Simulation summary

Formula  Space group  Case  Functional  Result
Al2AsInN2  No. 156  with the lattice vectors of GaAl2N2As  r²SCAN  average distance from each atom to its closest neighbor 2.054 Å; mean first-shell distance at the In site 2.237 Å
Cr3Si-type AlNb3  -  -1.5% strain along the [001] axis, no transverse cell relaxation  r²SCAN  average distance from each atom to its closest neighbor 2.627 Å; shortest Al–neighbor distance in the first coordination shell 2.875 Å; longest Al–neighbour distance in the first coordination sphere 2.889 Å
Al3InS4  No. 186  +3% biaxial strain in (0001), no Poisson relaxation  HSE06+D3  average distance from each atom to its closest neighbor 2.390 Å; shortest Al–neighbor distance in the first coordination shell 2.354 Å; longest Al–neighbour distance in the first coordination sphere 2.577 Å
wurtzite AlAs  -  +2% strain along the [0001] axis, no transverse cell relaxation  PBEsol  average distance from each atom to its closest neighbor 2.469 Å; shortest Al–neighbor distance in the first coordination shell 2.469 Å; longest Al–neighbour distance in the first coordination sphere 2.499 Å
Mo3Se8Ta  No. 187  +1.6% biaxial strain in (0001), no Poisson relaxation  r²SCAN+D3(BJ)  average distance from each atom to its closest neighbor 2.556 Å; shortest Ta–neighbor distance in the first coordination shell 2.581 Å; longest Ta–neighbour distance in the first coordination sphere 2.581 Å
Al3Cu3Ru  No. 160  +2% strain along the [11-20] axis, no transverse cell relaxation  r²SCAN  average distance from each atom to its closest neighbor 2.563 Å; shortest Ru–neighbor distance in the first coordination shell 2.565 Å; longest Ru–neighbour distance in the first coordination sphere 2.816 Å
HfO8Sn3  No. 1  with the lattice vectors of HfZr3O8  r²SCAN  average distance from each atom to its closest neighbor 2.009 Å; average distance from the Sn site to its 7 nearest neighbors 2.187 Å
Co4Fe11MnNi2Pd2  No. 107  with the lattice vectors of MnFe11Pt4Pd2Ni2  PBEsol  average distance from each atom to its closest neighbor 2.522 Å; average distance from the Co site to its 12 nearest neighbors 2.551 Å
InPt7  No. 225  with the lattice vectors of Hg7In  r²SCAN  average distance from each atom to its closest neighbor 3.353 Å; average distance from the Pt site to its 12 nearest neighbors 3.353 Å
C4HN5  P21/c  +1.5% uniaxial strain along [100], other dimensions held  r²SCAN+D3(BJ)  average distance from each atom to its closest neighbor 1.196 Å; shortest H–neighbor distance in the first coordination shell 1.022 Å; longest H–neighbour distance in the first coordination sphere 1.022 Å
As4B3Bi2Ga3  No. 156  with the lattice vectors of Ga3B3As4Sb2  r²SCAN  average distance from each atom to its closest neighbor 2.280 Å; average distance from the Bi site to its 4 nearest neighbors 2.425 Å
As2BaMnNi  No. 119  moments aligned ↑↑↓  PBEsol  average distance from each atom to its closest neighbor 2.571 Å